Computed values

1. YbVO3 in Pnma: r²SCAN bulk modulus 198 GPa
2. Zr6MnBi2 in P-62m: r²SCAN bulk modulus 99 GPa
3. CCd2Th3 in P4132: r²SCAN bulk modulus 83 GPa
4. LiZrGe in P4/nmm: r2SCAN+D4 bulk modulus 83 GPa
5. GdNiGa3 in I4mm: r²SCAN bulk modulus 99 GPa
6. Se4TeZn5 in I-4m2: r²SCAN bulk modulus 62 GPa
7. I12MnTb7 in R-3: r²SCAN bulk modulus 19 GPa
8. InAlSb2 in P-4m2: r2SCAN+rVV10 bulk modulus 52 GPa